compound & space group & system & method & remark & result \\
\hline
HfMoSi2C4 & P3m1 & - & PBEsol & doubtful: the average over energy may be far from the value at the Fermi level itself, and can even change the other way & average DOS within approximately ±0.2 eV of the Fermi level 0.375 states/eV per atom \\
Mo2Nb5V & C2, monoclinic & - & rVV10 & - & average DOS within approximately ±0.2 eV of the Fermi level 1.044 states/eV per atom \\
C4Ta3Zr & Pmmm, orthorhombic & - & r2SCAN & - & average DOS within approximately ±0.2 eV of the Fermi level 0.309 states/eV per atom \\
orthorhombic CuO2Sr & - & sheared by +2.4% between the [010] and [001] axes & PBEsol & - & average DOS within approximately ±0.2 eV of the Fermi level 0.169 states/eV per atom; strain-induced change in total energy 1.865 meV/atom; shear stress τ 1.774 GPa \\
Hf3In2Ru & P4/mmm, tetragonal & - & LAK & - & average DOS within approximately ±0.2 eV of the Fermi level 0.672 states/eV per atom \\
F6NO2Pt & Cmmm, orthorhombic & 2 GPa & TM & - & average DOS within approximately ±0.2 eV of the Fermi level 0.586 states/eV per atom; electron spin polarization in an energy window around EF -82.42 %; highest spin moment of any atom 0.467 μ_B \\
In2SY2 & R-3m, rhombohedral & (0001) in-plane biaxial strain of +2%, no out-of-plane cell relaxation & r2SCAN & - & average DOS within approximately ±0.2 eV of the Fermi level 0.600 states/eV per atom; strain-induced change in total energy 7.432 meV/atom; average in-plane normal stress (+ tensile, − compressive) 2.135 GPa \\
Co4NbNi & F-43m, cubic & - & LDA (VWN) & - & average DOS within approximately ±0.2 eV of the Fermi level 1.830 states/eV per atom; electron spin polarization in an energy window around EF -66.23 %; highest spin moment of any atom 1.000 μ_B \\
AlAuHf & P-6m2, hexagonal & - & SCAN & - & average DOS within approximately ±0.2 eV of the Fermi level 0.464 states/eV per atom; mean Fermi speed 5.334 10⁵ m/s \\
Ga2Se2Te & R-3m, rhombohedral & (0001) in-plane biaxial strain of +1%, no out-of-plane cell relaxation & HSE06 & - & average DOS within approximately ±0.2 eV of the Fermi level 0.208 states/eV per atom \\
rock-salt indium arsenide & - & - & OFR2 & - & average DOS within approximately ±0.2 eV of the Fermi level 0.561 states/eV per atom; mean Fermi speed 7.966 10⁵ m/s \\
NbAu2 & P6/mmm & - & WC & - & average DOS within approximately ±0.2 eV of the Fermi level 0.335 states/eV per atom; mean Fermi speed 5.777 10⁵ m/s \\